DFT results

CH3C(O)CC(CH3)O adsorbed on Ir(211) by rev-vdW-DF2 -> net QTAIM charge on the adsorbate -0.58 e, work function change upon adsorption at one adsorbate per 1.09 nm² -1.07 eV, highest harmonic wavenumber of the adsorbate 3059 cm-1
CHNH2/Mo(111) by rev-vdW-DF2 -> net QTAIM charge on the adsorbate -0.68 e, work function change upon adsorption at one adsorbate per 1.2 nm² -0.41 eV, highest harmonic wavenumber of the adsorbate 3375 cm-1
Ta((CH3)3CN)(NH2) adsorbed on N-terminated ε-TaN(10-11) by rev-vdW-DF2 -> net QTAIM charge on the adsorbate -0.38 e, work function change upon adsorption at one adsorbate per 1.12 nm² -1.00 eV, highest harmonic wavenumber of the adsorbate 3427 cm-1
Ti(N(CH3)2)2(NH3)Cl adsorbed on N/Ti-terminated TiN(100) by rev-vdW-DF2 -> net QTAIM charge on the adsorbate -0.34 e, work function change upon adsorption at one adsorbate per 1.07 nm² -0.69 eV, highest harmonic wavenumber of the adsorbate 3465 cm-1
RuCp2 adsorbed on bare amorphous InGaZnO4, coverage 0.86 per nm², intact by r2SCAN+rVV10 (remark: one small patch, and a learned potential made the glass; a bond of the surface opens) -> net atoms-in-molecules (Bader) charge on the adsorbate 0.34 e, adsorption-induced vacuum level shift -1.81 eV
CoCp(CO)2 adsorbed on bare C54-TiSi2(001), coverage 0.64 per nm², intact by r2SCAN+rVV10 (remark: the thin slab distorts; the surface is metastable, as it has a lower form; at best metastable, as a reacted form is lower in r2SCAN+rVV10; a bond of the surface opens) -> net atoms-in-molecules (Bader) charge on the adsorbate -3.11 e, work function change upon adsorption -0.14 eV
CH adsorbed on Rh(111) precovered with 7.9 O per nm², 1.01 nm² cell by rev-vdW-DF2 (remark: the layer rearranges into a higher form than its reference, and a lower one may exist; the search may have missed a lower arrangement of the layer) -> net QTAIM charge on the adsorbate -0.17 e, adsorption-induced work function change -0.27 eV, highest harmonic wavenumber of the adsorbate 3001 cm-1
Ni(EtCp) adsorbed on Ni/Si-terminated NiSi(111) by rev-vdW-DF2 -> net QTAIM charge on the adsorbate -0.26 e, work function change upon adsorption at one adsorbate per 1.16 nm² -0.68 eV, highest harmonic wavenumber of the adsorbate 3142 cm-1